DFT results

Boltzmann equation in r²SCAN, with Rh's mass set to 45 run on ZnRh2O4 in Fd-3m, temperature: 300, grain: 20, mass of: Rh, mass: 45.0 finished: off-diagonal share of the phonon thermal conductivity at 300 K from r2SCAN Boltzmann transport with one atomic species assigned a different mass = 1.30 %, four-phonon contribution to the total scattering rate of heat-carrying phonons at 300 K with one element's mass modified (BTE, r2SCAN) = 4.4 %, mean free path Λ50 at which the normalized cumulative κ_lat reaches 0.5 (r²SCAN BTE, one element's mass modified, T = 300 K) = 193.5 nm, κL along a at 300 K (BTE, r2SCAN, one element's mass modified) = 37.64 W m-1 K-1, b-direction κph at 300 K from the Peierls–Boltzmann equation at the r²SCAN level, with one element assigned a different atomic mass = 37.64 W m-1 K-1, κL along c at 300 K (r2SCAN BTE, mass of one atomic species changed) = 37.64 W m-1 K-1
DFT-r2SCAN run on 4H-ZnS in P63mc finished: calculated Eg^dir = 2.74 eV [measured: band gap = 3.85 eV (4H)]
DFT-r2SCAN run on cubic Cd2Zr3O in P4132 finished: shear modulus μ = 70 GPa, modulus of elasticity in tension = 178 GPa
r²SCAN+rVV10 run on NdCdAsO in P4/nmm finished: κ_lat along the a axis at 300 K from the phonon Boltzmann equation in r2SCAN = 4.80 W m-1 K-1, lattice thermal cond. κ_latt ∥ b (T = 300 K, r2SCAN, Boltzmann eq.) = 4.80 W m-1 K-1, c-axis lattice thermal conductivity at 300 K from the Boltzmann transport equation with r2SCAN = 2.38 W m-1 K-1, Λ at κ_cum/κL = 0.5 (r2SCAN phonon BTE, 300 K) = 15.7 nm, average LTC at 300 K excluding isotope scattering, from r2SCAN Boltzmann transport calculations = 4.03 W m-1 K-1, four-phonon scattering rate of heat-carrying phonons normalized to their total rate at 300 K (Boltzmann equation, r2SCAN functional) = 7.5 %
DFT-r2SCAN run on monoclinic Nb3YO9 in P21/m finished: K0 = 145 GPa
DFT-r2SCAN run on rhombohedral Hf4C3N in R-3m finished: K0 = 252 GPa
DFT-r2SCAN run on orthorhombic InY3S6 in Cmc21 finished: net magnetic moment μ = 0.00 μ_B/atom
Boltzmann equation in r²SCAN+rVV10 run on cubic CdSe in F-43m finished: relative coherence contribution to the lattice thermal conductivity at 300 K (BTE, r2SCAN) = 2.09 %, highest-to-lowest directional ratio of lattice thermal conductivity κl at 300 K obtained by solving the BTE with r2SCAN force constants = 1.00, 300 K lattice thermal conductivity (LTC) in the lowest-κ direction from r2SCAN Boltzmann transport calculations = 7.07 W m-1 K-1, mean relative phonon linewidth at 300 K (dispersion-corrected r2SCAN) = 2.6 %, BTE-calculated mean phonon thermal conductivity κph at 300 K using the r²SCAN functional = 7.07 W m-1 K-1 [measured: CdSe (hexagonal, P63mc): thermal conductivity = 0.09 W/(cm K)]
r²SCANh run on Ag2MgSiTe4 in I-4 finished: formation energy from the elements = -0.39 eV atom⁻¹
r²SCAN+rVV10 run on SbTeS3 in P21/m finished: D_calc = 4.56 g/cm3, energy relative to competing phases = 106 meV/atom, E_coh = 2.96 eV atom⁻¹, electronic density of states at the Fermi level N(EF) = 0.33 per eV per atom
DFT-PBEsol run on monoclinic Sn4Ni2Co in C2/m finished: D_calc = 8.90 g/cm3, energy relative to competing phases = 13 meV/atom, electronic density of states at the Fermi level N(EF) = 0.54 per eV per atom
Boltzmann equation in the hybrid HSE06 run on orthorhombic Al2GaN3 in Cmc21, temperature: 300 finished: average lattice thermal conductivity at 300 K (HSE06) = 111.1 W m-1 K-1, HSE06-BTE phonon thermal conductivity at 300 K, minimised over all directions = 105.09 W m-1 K-1, lattice thermal conductivity anisotropy ratio κ_max/κ_min at 300 K (BTE, HSE06) = 1.14, HSE06 mean relative line width of the phonon modes at 300 K from the Peierls-Boltzmann equation = 0.28 %, coherence fraction κC/κL at 300 K (HSE06, BTE) = 0.17 %